Within r2SCAN+rVV10 on rescaled rev-vdW-DF2 geometries, inward diffusion of N at the Si-terminated C54-TiSi2(111) surface (axes a < b < c, 1.5 N atoms/nm², from its most stable site up to 2.15 Å deep to that 2.15 to 4.3 Å deep) (remark: not checked against measurements; the clean surface is partly reconstructed; not the effective barrier, as the route passes a lower minimum that would trap the atom) is found to have an energy of the saddle point relative to the starting site, without zero-point energy of 1.37 eV.

Within RPBE on rescaled rev-vdW-DF2 geometries, Cl migration (outward) at NiSi2(111) (Si termination) (areal density 2.0 Cl atoms/nm², from the strongest binding site no more than 2.58 Å below the surface to the strongest one on it) (remark: not checked against measurements; a host atom moved far off its site; metastable, as a structure with a displaced host atom lies over 1 eV lower; a lower route may have been missed; the saddle leads to a state with a displaced host atom; not the effective barrier, as the route passes a lower minimum that would trap the atom) is found to have an energy of the saddle point relative to the starting site, without zero-point energy of 0.02 eV.

near-surface diffusion of Cl away from the bulk in Al/Ru-terminated RuAl(110) (1.3 Cl per nm², outward diffusion, most stable site at 2.15–4.3 Å depth to most stable site on the surface) was studied in BEEF-vdW on rescaled rev-vdW-DF2 geometries (remark: not checked against measurements; metastable, as a structure with a displaced host atom lies lower; the saddle leads to a state with a displaced host atom; not the effective barrier, as the route passes a lower minimum that would trap the atom), where its energy of the saddle point relative to the starting site, without zero-point energy equals 0.50 eV.

H migration (outward) at TaSi2(10-12) (Si termination) (weakest-bound H_ads of 10 per cell (9.8 atoms nm⁻²), starting 2.15–4.3 Å below the surface and ending in the first 2.15 Å below it, both at minimum-energy sites, coadsorbates staying on the surface) was studied in r2SCAN+rVV10 on rescaled rev-vdW-DF2 geometries (remark: not checked against measurements; the saddle leads to a state with another adatom moved; not the effective barrier, as the route passes a lower minimum that would trap the atom), where its energy of the saddle point relative to the starting site, without zero-point energy equals 0.62 eV.

Within RPBE on rescaled rev-vdW-DF2 geometries, outward diffusion of O at the Si-terminated NbSi2(10-12) surface (the most weakly bound atom of an adsorbed layer of 9.8 O atoms/nm² (10 per cell), with the others left on the surface, from its most stable site up to 2.15 Å deep to that on the surface) (remark: not checked against measurements; the layer reconstructs the surface, and other reconstructions may be lower; metastable, as a structure with another adatom moved lies lower; the saddle leads to a state with another adatom moved; not the effective barrier, as the route passes a lower minimum that would trap the atom) is found to have an energy of the saddle point relative to the starting site, without zero-point energy of 1.77 eV.

Within BEEF-vdW on rescaled rev-vdW-DF2 geometries, penetration of atomic oxygen into the scandium-terminated (010) surface of ScSi (b > a > c, O adlayer at 10.3 atoms nm⁻², 6 per cell, its weakest-bound atom from the most stable surface site to the most stable site no deeper than 2.15 Å, other adatoms left on the surface) (remark: not checked against measurements; metastable, as a structure with a displaced host atom lies lower; a lower minimum on the outer side makes the barrier from there higher; the saddle leads to a state with another adatom moved; not the effective barrier, as the route passes a lower minimum that would trap the atom) is found to have an energy of the saddle point relative to the starting site, without zero-point energy of 0.79 eV.

Within BEEF-vdW on rescaled rev-vdW-DF2 geometries, outward diffusion of Si at the Al/Sc-terminated Al3Sc(111) surface (1.1 Si atoms/nm², from its most stable site up to 2.15 Å deep to that on the surface) (remark: not checked against measurements; metastable, as a structure with a displaced host atom lies lower; the saddle leads to a state with a displaced host atom; not the effective barrier, as the route passes a lower minimum that would trap the atom) is found to have an energy of the saddle point relative to the starting site, without zero-point energy of 0.08 eV.

Within BEEF-vdW on rescaled rev-vdW-DF2 geometries, F in-diffusion at Co/Si-terminated CoSi2(110) (1.2 F atoms/nm², from the lowest-energy site within 2.15 Å below the surface to the lowest-energy site at a depth of 2.15–4.3 Å) (remark: not checked against measurements; not the effective barrier, as the route passes a lower minimum that would trap the atom) is found to have an energy of the saddle point relative to the starting site, without zero-point energy of 0.20 eV.

outward diffusion of Si at the Pd(111) surface (1.7 Si atoms/nm², from its most stable site 2.15 to 4.3 Å deep to that on the surface) was studied in BEEF-vdW on rescaled rev-vdW-DF2 geometries (remark: not checked against measurements; metastable, as a structure with a displaced host atom lies lower; the saddle leads to a state with a displaced host atom; not the effective barrier, as the route passes a lower minimum that would trap the atom), where its energy of the saddle point relative to the starting site, without zero-point energy equals 0.37 eV.

outward diffusion of O at the Si-terminated Mo3Si(110) surface (1.5 O atoms/nm², from its most stable site 2.15 to 4.3 Å deep to that up to 2.15 Å deep) was studied in BEEF-vdW on rescaled rev-vdW-DF2 geometries (remark: not checked against measurements; not the effective barrier, as the route passes a lower minimum that would trap the atom), where its energy of the saddle point relative to the starting site, without zero-point energy equals 0.52 eV.

Within RPBE on rescaled rev-vdW-DF2 geometries, penetration of atomic fluorine into the aluminum-terminated (100) surface of NiAl (weakest-bound of 7 F adatoms per supercell (10.6 atoms/nm²), from its preferred subsurface site in the top 2.15 Å to its preferred site 2.15 to 4.3 Å below the surface, others still adsorbed) (remark: not checked against measurements; run without spin, though it may be magnetic; not the effective barrier, as the route passes a lower minimum that would trap the atom) is found to have an energy of the saddle point relative to the starting site, without zero-point energy of 2.61 eV.

Within rev-vdW-DF2, near-surface Cl out-diffusion in Cu(111) (2.0 Cl per nm², outward diffusion, most stable site at 2.15–4.3 Å depth to most stable site on the surface) (remark: not checked against measurements; a whole plane shifted sideways, so it may depend on the slab's size; metastable, as a structure with a displaced host atom lies lower; the saddle leads to a state with a displaced host atom; not the effective barrier, as the route passes a lower minimum that would trap the atom) is found to have an energy of the saddle point relative to the starting site, without zero-point energy of 0.02 eV.

Within rev-vdW-DF2, H in-diffusion at Co/Si-terminated CoSi(100) (weakest-bound of 8 H adatoms per supercell (10.3 atoms/nm²), from its preferred subsurface site in the top 2.15 Å to its preferred site 2.15 to 4.3 Å below the surface, others still adsorbed) (remark: not checked against measurements; metastable, as a structure with two adatoms bonded lies lower; a lower minimum on the outer side makes the barrier from there higher; not the effective barrier, as the route passes a lower minimum that would trap the atom) is found to have an energy of the saddle point relative to the starting site, without zero-point energy of 0.65 eV.